r²SCAN gives a largely disordered Lu3Al gate electrode on ZrO2, interfacial oxygen 7 nm⁻² (remark: a learned potential made the glass; this method failed its lab check) an effective work function of 3.313 eV.
r²SCAN predicts that a crystalline Hf3V gate electrode on HfO2 (remark: a learned potential made the glass; this method failed its lab check) has an effective work function of 3.665 eV.
r²SCAN predicts that a Nb3Co gate electrode on SiO2 (remark: a learned potential made the glass) has an effective work function of 3.829 eV and a work function Φ of the detached electrode of 3.799 eV.
r²SCAN gives a Sn3Hf gate electrode on Al2O3 (remark: a learned potential made the glass; this method failed a lab check: effective work function on HfO₂) an effective work function of 4.286 eV.
r²SCAN gives a crystalline Al3W gate electrode on ZrO2 (remark: a learned potential made the glass; this method failed its lab check) an effective work function of 3.655 eV.
r²SCAN predicts that largely disordered Ca3Zr on amorphous HfSiO4 with 4.5 O/nm² between them (remark: a learned potential made the glass; this method failed its lab check) has an effective work function of 3.606 eV.
r²SCAN gives a largely disordered Zr3Pt gate electrode on ZrO2, interfacial oxygen 2 nm⁻² (remark: a learned potential made the glass; this method failed its lab check) an effective work function of 3.572 eV.
r²SCAN predicts that a Sr3Sn gate electrode on SiO2 (remark: a learned potential made the glass) has an effective work function of 2.781 eV and a work function Φ of the detached electrode of 2.534 eV.
r²SCAN gives crystalline PtTc on amorphous HfO2 with 2 O/nm² between them (remark: a learned potential made the glass; this method failed its lab check) an effective work function of 5.006 eV.
r²SCAN gives crystalline Mo3WN4 on amorphous Al2O3 with 7 O/nm² between them (remark: a learned potential made the glass; this method failed its lab check) an effective work function of 4.730 eV.
r²SCAN predicts that a largely disordered AlBe gate electrode on HfO2 (remark: a learned potential made the glass; this method failed its lab check) has an effective work function of 3.577 eV.
r²SCAN predicts that a Nb3Au gate electrode on HfSiO4 (remark: a learned potential made the glass; this method failed a lab check: effective work function on HfO₂) has an effective work function of 4.248 eV.
r²SCAN predicts that a crystalline Ti3MoN4 gate electrode on ZrO2, interfacial oxygen 2 nm⁻² (remark: a learned potential made the glass; this method failed its lab check) has an effective work function of 4.077 eV.
r²SCAN predicts that a Hf3Pd gate electrode on HfO2 (remark: a learned potential made the glass; this method failed a lab check: effective work function on HfO₂) has an effective work function of 3.513 eV.
r²SCAN predicts that a crystalline TaN gate electrode on ZrO2, interfacial oxygen 2 nm⁻² (remark: a learned potential made the glass; this method failed its lab check) has an effective work function of 4.540 eV.
r²SCAN gives crystalline AlMo on amorphous Al2O3 with 2 O/nm² between them (remark: a learned potential made the glass; this method failed its lab check) an effective work function of 4.136 eV.
r²SCAN predicts that a largely disordered Al3Be gate electrode on ZrO2, interfacial oxygen 4.5 nm⁻² (remark: a learned potential made the glass; this method failed its lab check) has an effective work function of 3.723 eV.
r²SCAN predicts that largely disordered CaPd on amorphous Al2O3 (remark: a learned potential made the glass; this method failed its lab check) has an effective work function of 3.332 eV.
r²SCAN predicts that crystalline VC on amorphous HfSiO4 with 7 O/nm² between them (remark: a learned potential made the glass; this method failed its lab check) has an effective work function of 4.923 eV.
r²SCAN predicts that a W gate electrode on HfO2 (remark: a learned potential made the glass; this method failed a lab check: effective work function on HfO₂) has an effective work function of 3.903 eV.
r²SCAN predicts that a crystalline HfNbN2 gate electrode on ZrO2, interfacial oxygen 7 nm⁻² (remark: a learned potential made the glass; this method failed its lab check) has an effective work function of 4.470 eV.
r²SCAN predicts that crystalline HfYN2 on amorphous Al2O3 (remark: a learned potential made the glass; this method failed its lab check) has an effective work function of 3.160 eV.
r²SCAN predicts that a crystalline Ti3HfN4 gate electrode on Al2O3, interfacial oxygen 7 nm⁻² (remark: a learned potential made the glass; this method failed its lab check) has an effective work function of 5.659 eV.
r²SCAN predicts that a crystalline ScTa gate electrode on ZrO2, interfacial oxygen 4.5 nm⁻² (remark: a learned potential made the glass; this method failed its lab check) has an effective work function of 3.511 eV.
r²SCAN gives RuW on amorphous Al2O3 (remark: a learned potential made the glass; this method failed a lab check: effective work function on HfO₂) an effective work function of 4.299 eV.
r²SCAN predicts that largely disordered La3Pt on amorphous ZrO2 with 2 O/nm² between them (remark: a learned potential made the glass; this method failed its lab check) has an effective work function of 3.454 eV.
r²SCAN predicts that a largely disordered CrSr gate electrode on ZrO2, interfacial oxygen 4.5 nm⁻² (remark: a learned potential made the glass; this method failed its lab check) has an effective work function of 3.345 eV.
r²SCAN gives crystalline HfMoC2 on amorphous HfO2 (remark: a learned potential made the glass; this method failed its lab check) an effective work function of 4.033 eV.
r²SCAN gives a crystalline Mo3Pt gate electrode on ZrO2, interfacial oxygen 7 nm⁻² (remark: a learned potential made the glass; this method failed its lab check) an effective work function of 4.583 eV.
r²SCAN predicts that a crystalline TiN gate electrode on HfO2, interfacial oxygen 4.5 nm⁻² (remark: a learned potential made the glass; this method failed its lab check) has an effective work function of 5.116 eV.
r²SCAN predicts that a Cr gate electrode on Al2O3 (remark: a learned potential made the glass; this method failed a lab check: effective work function on HfO₂) has an effective work function of 4.186 eV.
r²SCAN gives crystalline TiN on amorphous ZrO2 with 4.5 O/nm² between them (remark: a learned potential made the glass; this method failed its lab check) an effective work function of 4.683 eV.